Simulation summary

r2SCAN meta-GGA predicts that Mn substituting for Ru in Ta6CrRu [I4/mmm, No. 139] (1/4 substitution) has a substitution energy of 1.28 eV. rev-vdW-DF2 gives Hf substituting for Ta in Ta2WGe3Si3 [C2, No. 5] (1/6 substitution) a density of states within about 0.4 eV of the Fermi level of 0.297 states/eV per atom.